{"formula": "monoclinic Hf3S4Se4Ti", "sg": "Pm", "case": "two-dimensional crystal, 2 layers", "xc": "HSE06+D3", "cleavage energy Ecl [J/m²]": 0.27}
{"formula": "W2Mo3Se10", "sg": "Cm", "case": "sheet, 2 layers", "xc": "r2SCAN+D3(BJ)", "cleavage energy Ecl [J/m²]": 0.48}
{"formula": "monoclinic HfS4Zr", "sg": "C2/m", "case": "two-dimensional crystal, 2 layers", "xc": "r2SCAN+D3(BJ)", "cleavage energy Ecl [J/m²]": 0.35}
{"formula": "monoclinic PtS3SeSn", "sg": "Cm", "case": "two-dimensional crystal, 2 layers", "xc": "SevenNet-0+D3(BJ) (machine-learned potential)", "cleavage energy Ecl [J/m²]": 0.43}
{"formula": "trigonal S7Sn4Te", "sg": "P3m1", "case": "two-dimensional crystal, 2 layers", "xc": "rVV10", "cleavage energy Ecl [J/m²]": 0.38}
{"formula": "rhombohedral BrHHfSe", "sg": "R3m", "case": "two-dimensional crystal, 3 layers", "xc": "rVV10", "cleavage energy Ecl [J/m²]": 0.52}
{"formula": "HfNbS2Te2", "sg": "P2/m", "case": "sheet, 2 layers", "xc": "r2SCAN+D3(BJ)", "cleavage energy Ecl [J/m²]": 0.44}
{"formula": "orthorhombic Cl2Ti", "sg": "Fmm2", "case": "two-dimensional crystal, 1 layer", "xc": "MACE-MPA-0+D3(BJ) (machine-learned potential)", "cleavage energy Ecl [J/m²]": 0.42}